PET-MAD, on structures that it relaxed and DFT didn't predicts that the (001) face of orthorhombic Ca₂MgRh₂ (space group Immm) (remark: on (001), next to Ca and Rh) has a barrier to splitting gaseous H2 by a learned potential, which relaxed the structures of 0.11 eV, a transition-state energy for splitting H2 by a learned potential, which relaxed the structures of 0.11 eV and an energy of H2's fragments side by side by a learned potential, which relaxed the structures of -1.13 eV.

DFT-HSE06 predicts that orthorhombic NaB₃CN₂ (space group Cmcm) has a net magnetic moment of 0.0 μB per atom.

DFT-r2SCAN gives trigonal CaCdAlSiAs (space group P3m1) a formation energy of -0.5 eV per atom.

r2SCAN+rVV10 gives the (0001) surface of KBi(BO3)2 (space group R-3) a semilocal ionisation energy of 4.71 eV and a semilocal electron affinity of 2.27 eV.

DFT-HSE06 gives triclinic HfZrI₈ (space group P-1) a calculated band gap of 2.7 eV.

DFT-r2SCAN gives the (012) face of orthorhombic Ti₆TaSnO (space group Pmn2₁) a surface energy of 2.0 J/m².

DFT-r2SCAN predicts that tetragonal Rh₄Pd₂Be₅ (space group I4/mmm) has a volume of 11 Å³ per atom.

DFT-r2SCAN gives tetragonal CaAg₄PbBi₂Cr₁₆O₅₆ (space group I4) a density of 4.07 g/cm³, an energy above competing phases of 22 meV/atom and a cohesive energy of 4.58 eV/atom.

r2SCAN+rVV10 predicts that monoclinic PdRuSbTe₃ (space group P2₁) has a density of 8.62 g/cm³, an energy above competing phases of 38 meV/atom, a cohesive energy of 3.94 eV/atom and a states at Fermi level of 0.53 per eV per atom.

r2SCAN+U, at the ground state's structure predicts that monoclinic LiGd₂SiB₃O₁₀ (space group Pc) has an estimated depth of Ce³⁺'s 5d level below the conduction band of 0.82 eV.

band alignment (HSE06, as a correction to r2SCAN+rVV10) predicts that the (010) face of monoclinic NaLiCdGeS₄ (space group Pc) (against: water) has a margin for making hydrogen at pH 7 by HSE06 of 1.39 eV, a margin for making oxygen at pH 7 by HSE06 of 0.75 eV and a limiting margin for splitting neutral water by HSE06 at the most stable face of 0.75 eV.

G₀W₀@r2SCAN gives trigonal Ga₄Sb₃Se₄ (space group P312) (start: r²SCAN) a least direct gap by G0W0 from r2SCAN of 1.29 eV and an excess of the least direct gap over the band gap by G0W0 from r2SCAN of 0.00 eV.

DFT-r2SCAN gives triclinic BaMoF₆ (space group P-1) a bulk modulus of 42 GPa.

DFT-r2SCAN gives the (010) face of orthorhombic MgZn₂O₃ (space group Cmc2₁) a surface energy of 1.2 J/m².

DFT-r2SCAN gives triclinic CaSc₂₂TcSe₂₄S₂₄ (space group P1) a volume of 22 Å³ per atom.

DFT-r2SCAN gives the (110) surface of ThCu4Au (space group F-43m) a surface energy of 1.7 J/m².